DFT results

With ωB97M-V/SMD//B3LYP-D4, we obtain for the aqueous cleavage of the Ge-O bond of GeCl3-OGeH3 (a cluster model of GeO2) by F⁻ (3 further explicit waters, etchant at 1 mol/L, associative path) (remark: this method missed its lab check; rough, as its top isn't a saddle) a gas-phase electronic energy component of the Gibbs free energy of activation at 25 °C of -15.6 kJ/mol, an implicit solvation contribution to the free energy barrier at 25 °C of -10.6 kJ/mol, a ZPE part of the Gibbs barrier (25 °C) of 10.3 kJ/mol, a thermal enthalpy part of the Gibbs energy barrier at 25 °C of 0.2 kJ/mol and a ΔG‡ − ΔH‡ at 25 °C (entropic term, −TΔS‡) of 57.2 kJ/mol.
Calculations on the sublimation In2(C7H10F6NO2)2(Me)4(s) → In2(C7H10F6NO2)2(Me)4(g) (C7H10F6NO2 has SMILES COCCNCC([O-])(C(F)(F)F)C(F)(F)F) (molecular crystal, space group P21/c, 2 formula units per primitive cell) with r2SCAN-D4//rev-vdW-DF2 (remark: the same calculation in rev-vdW-DF2 missed its lab check on differences between like compounds) yield a static sublimation energy without vibrational contributions of 151.7 kJ/mol, a solid-to-gas enthalpy change at 298 K of 145.1 kJ/mol and a van der Waals (D4) contribution to the static-lattice sublimation energy of 90.4 kJ/mol.
With scalar-relativistic LDA, we obtain for a single gas-phase pair of neutral Ba and Tl atoms (lowest state found, referenced to the free atoms) (remark: not checked against measurements; lacks spin-orbit coupling, which matters here) an interatomic potential at 2 Å of 7.964 eV, an interatomic potential at 2.2 Å of 3.516 eV, an interatomic potential at 2.4 Å of 1.084 eV, an interatomic potential at 2.6 Å of -0.186 eV and an interatomic potential at 2.8 Å of -0.790 eV.
With non-spin-polarized r2SCAN+rVV10//rev-vdW-DF2, we obtain for the reaction CH2NH2* → CH2NH* + H* on β-Mo2N(001) (remark: the same calculation in rev-vdW-DF2 missed its lab check; these minima needn't be the lowest) an ETS − E_min, with min the local minimum just before the transition state of 1.124 eV and an ETS − E(local minimum just after the TS) of 0.984 eV.
With ωB97M-V/SMD//B3LYP-D4, we obtain for the aqueous cleavage of the Si-Si bond of SiH3-SiH3 (a cluster model of silicon) by water (helped by H3PO4) (adduct-free direct pathway, 1 M etchant, 3 added explicit waters) (remark: this method missed its lab check; the change with temperature is unreliable) an activation free energy at 80 °C (largest rise from the reactants or any earlier minimum) of 153.3 kJ/mol, a log10 of the pseudo-first-order Eyring rate constant per bond in s⁻¹ at 80 °C and 1 mol/L etchant of -9.8, an activation free energy at 160 °C (largest rise from the reactants or any earlier minimum) of 168.2 kJ/mol and a log10 of the pseudo-first-order Eyring rate constant per bond in s⁻¹ at 160 °C and 1 mol/L etchant of -7.3.
Calculations on the reaction Si-H* + SiH4 → Si-SiH3* + H2 on hydrogen-terminated silicon (110) surface with one H atom on each topmost Si (lateral cell area 1.25 nm², under 10 Pa of gas) with transition-state theory on optB88-vdW//r2SCAN+rVV10 (remark: not checked against measurements) yield a decadic logarithm of the rate constant for release of the gaseous product from the surface in s⁻¹ at 250 °C of 11.6.
With ωB97M-V//ωB97X-D3(BJ), we obtain for the gas-phase ion-pair formation e⁻ + GeMe3(Me-amd) → GeMe3⁺ + Me-amd⁻ + e⁻ (Me-amd: N,N'-dimethylacetamidinato) (remark: not checked against measurements) a 0 K thermochemical limit for the reaction of 7.95 eV.
With optB88-vdW//r2SCAN+rVV10, we obtain for an inhibitor layer of butanal (bound by butanal + H* → C4H9O*) on hydroxylated (1̄11) surface of monoclinic ZrO₂, with 4.5 bridging OH groups per nm² (1.33 nm² of surface per supercell) (remark: r2SCAN+rVV10 missed its lab check on layers' densities and losses) a saturation packing density, limited by available sites or by a loss of over 0.5 eV in energy gain relative to the first molecule of 3.0 molecules per nm².
Calculations on the electron-impact fragmentation of Ga(O₂CH)₂ gas into the positive ion Ga(O₂CH)⁺ and the negative ion O₂CH⁻ with CCSD(T)//ωB97X-D3(BJ) (remark: not checked against measurements) yield a 0 K thermochemical limit for the reaction of 8.26 eV.
With PBEsol + Boltzmann transport, we obtain for ScCu₂Si₂ [I4/mmm, No. 139] (remark: the same calculation in r2SCAN missed its lab check) an electrical resistivity due to phonon scattering at 373 K, current along a of 12.0 μΩ-cm, a phonon-limited electrical resistivity along c at 373 K of 13.1 μΩ-cm and a phonon-limited electrical resistivity at 373 K, averaged over directions of 12.3 μΩ-cm.
With r2SCAN+rVV10, we obtain for interstitial Cr inside the layer in free-standing monolayer 2H-MoS2 (remark: the same atoms are lower as another defect; such values missed their lab check) a charge-state transition level (+1/0) referenced to the VBM of 0.26 eV, a charge-state transition level (+1/0) under the CBM of 1.50 eV, a vacuum-referenced (+1/0) charge transition level of -5.90 eV, a charge-state transition level (0/−1) referenced to the VBM of 1.65 eV, a charge-state transition level (0/−1) under the CBM of 0.12 eV and a vacuum-referenced (0/-1) charge transition level of -4.51 eV.
With HSE06 ΔSCF on r2SCAN+rVV10 geometries, we obtain for a Xe atom (no bond to the surface) of reacted XeF2 (split into Xe (with no bond to the surface), F (on Si) and F (on Ge)) on Si₀.₅Ge₀.₅(100)-(2×1):H with one H per dimer atom (adsorption density 0.82 nm⁻²) (remark: not checked against measurements; one random arrangement of the alloy; other products may be lower) a ΔBE(Xe 3d5/2) vs. gas-phase XeF₂ (reference Xe bonded to 2 F) of -4.79 eV.
Calculations on Rh₂P [Fm3̄m, No. 225] (geometry optimized at the r²SCAN level) with r2SCAN + Boltzmann transport with a constant mean free path (remark: this method missed its lab check) yield an apparent carrier density 1/(e·abs(⟨RH⟩)) at 295 K of 2.55 ×10²² cm⁻³ and a ratio of Hall mobility to mean free path (in nm) at 295 K of 2.55 cm²/Vs.
With r2SCAN ΔSCF, we obtain for an O atom (of a hydroxyl; neighbours In at 2.10 Å (which has 6 O), In at 2.20 Å (6 O), In at 2.27 Å (6 O); H at 1.037 Å; 1.04 Å from the defect) at interstitial H (charge +1; as a hydroxyl; nearest metals In at 2.5 Å, In at 2.6 Å, In at 2.8 Å, In at 2.9 Å and In at 2.9 Å) in a-In–Ga–Zn–O with cation ratio In:Ga:Zn = 10:1:1 (remark: a learned potential made the glass; the structure isn't a minimum in HSE06; includes a lasting rearrangement of the glass; without the cell's charged background, about 0.2 eV higher per unit of positive charge) a ΔBE(O 1s) relative to the O mean in the defect-free film of 0.79 eV.
With r2SCAN with HSE06 band edges, we obtain for B on C's site in Si2CN4 [Aea2] (with chemical potentials relative to the elements of -2.75 eV for B and 0 eV for C) (remark: the host itself is unstable; the chemical potentials are unsure; not checked against measurements) an E_f(q = -1, EF = E_VBM) of 4.84 eV and a defect formation energy E^f for a mid-gap Fermi level of 1.96 eV.
With HSE, we obtain for a substitutional Cr impurity at the Ga site in InGaZnO₄ [P2/m, No. 10] (no cation disorder, net spin moment per supercell 2 μB in charge state +1 and 3 μB in charge state 0) (remark: such barriers missed their lab check, and real ones can be far lower) a classical activation energy for electron capture at charge +1, from the CC diagram of 0.02 eV, a Marcus-theory energy barrier to electron capture, initial charge +1 of 0.02 eV, a classical hole-capture energy barrier from the crossing of the configuration-coordinate curves, initial charge 0 of 0.11 eV and an Eb (Marcus), hole capture, q = 0 of 0.08 eV.
With harmonic transition-state theory on optB88-vdW//rev-vdW-DF2, we obtain for the dissociation of SiHOC(CF₃)(CHC(CF₃)(O))* into hfac* and SiH* on the Rh(111) surface (hfac: hexafluoroacetylacetonate) (remark: the same calculation in rev-vdW-DF2 missed its lab check on barriers) a log10(k1/s⁻¹), forward step, T = 200 °C of 6.6, a log10(k1/s⁻¹), forward step, T = 300 °C of 7.7, a log10(k1/s⁻¹), forward step, T = 400 °C of 8.5 and a log10 kb (s⁻¹ per site, unit coverages) at 300 °C of 9.8.
With binary-encounter-Bethe (BEB) theory on Hartree-Fock orbitals with an ωB97M-V threshold, we obtain for gaseous CrOCl (name: chlorooxochromium) (remark: not checked against measurements; its ionization threshold is unsure; Hartree-Fock's electronic state may differ from DFT's) a total ionization cross section at an incident electron energy of 70 eV of 7.34 Å², a total ionization cross section at an incident electron energy of 100 eV of 7.35 Å², a total ionization cross section at an incident electron energy of 200 eV of 6.17 Å², a total ionization cross section at an incident electron energy of 500 eV of 3.83 Å² and a total ionization cross section at an incident electron energy of 1000 eV of 2.38 Å².
With rev-vdW-DF2, we obtain for splitting of chemisorbed HCO into adsorbed CO and a hydrogen adatom on Si-terminated NiSi₂(111) a length of the breaking C-H bond in the transition state of 1.71 angstrom, a rigid-slab imaginary frequency at the first-order saddle point, given as a positive number of 659 cm-1, a net adsorbate charge at the transition state from Bader analysis of -0.80 e and a ΔE_ZPE‡ for the forward reaction of -0.18 eV.
Calculations on the midpoint of the slip by 1/2[1-11] on (110) in a random bcc W0.917Ti0.083 alloy (without segregation) with RPBE on r2SCAN geometries (remark: not checked against measurements) yield a GSFE of 1735 mJ/m².
With LDA on r2SCAN geometries, we obtain for 1/2[11̄0](111) slip in InSb [F4̄3m, No. 216] (shuffle set, εxx = εyy = −2% with x and y in the slip plane) (remark: not checked against measurements) an unstable SFE with out-of-plane relaxation only of 588 mJ/m².
Calculations on a Si self-interstitial in β-Si₃N₄ (charge +3, spin 1/2, about Cs symmetry, nucleus: Si with 4 N at 1.64 to 1.81 Å and 2 Si at 2.44 to 2.46 Å, part of the defect, 2.46 Å from the atom with the most spin) with PBEsol on HSE06 geometries yield a spin density integrated over the atom's Voronoi cell of 0.005 electrons.
With LAK, we obtain for β-PdBi (r2SCAN-relaxed structure, b < a < c) a ballistic conductance per unit area across the (001) plane of 0.483 ×10¹⁵ S/m², a ballistic conductance per unit area across the (100) plane of 0.503 ×10¹⁵ S/m², a ballistic conductance per unit area across the (010) plane of 0.497 ×10¹⁵ S/m², a ballistic conductance per unit area across the (110) plane of 0.530 ×10¹⁵ S/m², a ballistic conductance per unit area across the (101) plane of 0.495 ×10¹⁵ S/m² and a ballistic conductance per unit area across the (011) plane of 0.510 ×10¹⁵ S/m².
Calculations on P at the Cu(111)/TaN(0001) coincidence interface with Ta-terminated WC-type TaN (1 solute per 0.66 nm², 4:3 surface unit cell match, twist angle 30°, TaN strain -0.6% and -0.6%) with r²SCAN (remark: not checked against measurements; an idealized interface, with no sites tried inside the TaN) yield a solute binding energy at the most stable site relative to a substitutional site in bulk Cu, negative if bound of -0.81 eV.
With a collision-limit estimate on CCSD(T)//PBE0-D3(BJ), we obtain for the gas-phase reaction MoOF4 → MoF4 + O (remark: not checked against measurements) a log10 of the upper-bound first-order rate constant (s⁻¹) in the high-pressure limit at 200 °C of -44.7, a log10 of the upper-bound first-order rate constant (s⁻¹) in the high-pressure limit at 300 °C of -33.7 and a log10 of the upper-bound first-order rate constant (s⁻¹) in the high-pressure limit at 400 °C of -26.0.
With B2GP-PLYP-D3(BJ)//ωB97X-D3(BJ), we obtain for the gas-phase dissociation ZnMe(OtBu) → ZnMe + OtBu (remark: not checked against measurements) a bond dissociation energy (BDE) at 0 K of 3.90 eV.
With r2SCAN molecular dynamics, we obtain for one impact of a neutral 25 eV He atom on clean (100) surface of tungsten (perpendicular impact on a slab at 0 K, lateral offsets of 1.08 Å from an uppermost W and 1.44 Å from W lying 1.5 Å below the top, depth positive below the highest host atom) (remark: one trajectory, not a mean) a projectile dNN (t = 12.4 fs) of 1.43 angstrom, a projectile dNN (t = 15.1 fs) of 1.13 angstrom, a projectile dNN (t = 19.1 fs) of 1.08 angstrom, a projectile dNN (t = 20.6 fs) of 1.28 angstrom, a projectile dNN (t = 28.7 fs) of 1.23 angstrom and a projectile dNN (t = 33.5 fs) of 2.00 angstrom.
With transition-state theory on optB88-vdW//r2SCAN+rVV10, we obtain for the reaction O-H* + MoCl5 → O-MoCl4* + HCl at a full inhibitor layer of dichlorodimethylsilane (bound by SiMe2Cl2 + H* → SiC2H6Cl* + HCl; 2.8 per nm²) on non-crystalline SiO₂ with 4.1 surface OH groups per square nanometer (lateral cell area 1.45 nm², under 10 Pa of gas) (remark: not checked against measurements; one patch of a glass that a learned potential made; the slab has a lower form; with estimated vibrations) a log10 of the net turnover frequency in s⁻¹ at 250 °C, neglecting competing reactions of -7.9, a log10 of the net turnover frequency in s⁻¹ at 400 °C, neglecting competing reactions of -6.6 and a log10 of the net turnover frequency in s⁻¹ at 550 °C, neglecting competing reactions of -5.7.
With RPBE//rev-vdW-DF2, we obtain for an adlayer of NH2 on Co/Si-terminated CoSi2(110) (1.21 nm² cell) (remark: not checked against measurements; the surface itself rearranges; at best metastable in rev-vdW-DF2; a forced packing, past saturation) an average formation energy per adsorbed species at 14.8 per square nanometre, relative to NH₃ and H₂ in the gas phase of 0.60 eV.
Calculations on Si vacancy in RhSi [Pnma] with r²SCAN (remark: this method missed its lab check on diffusion in compounds) yield an effective defect formation energy in the stoichiometric compound at 300 °C of 2.16 eV.
Calculations on the aqueous hydrolysis of the silicon model compound SiH₂(OH)-Si(OH)₃ at the Si-Si bond (+3 explicit H2O, pure H2O, associative) with B3LYP-D4/C-PCM (remark: this method missed its lab check) yield a Gibbs free energy increase at 25 °C between the two points that define the ωB97M-V barrier of 115.3 kJ/mol.
With PBE0-D3(BJ)/SMD//B3LYP-D4, we obtain for the aqueous reaction CH3COOH + Ti(OH)3(NHTi(OH)3) → Ti(OH)3(OC(O)(CH3)) + Ti(OH)3(NH2) (undissociated molecules at 1 mol/L in pure water, no explicit solvent) (remark: checked against only a few measurements) a Gibbs free energy of reaction at 25 °C of -62.6 kJ/mol.